Computed values

Sr₂HfRuO₆ (C2/m) by RPBE (remark: doubtful: it includes the strain energy of another functional's geometry) -> E_form -2.3 eV/atom
PtNi₃Ge₄ (Pm) by MACE-MPA-0 (machine-learned potential) -> E_form -0.3 eV/atom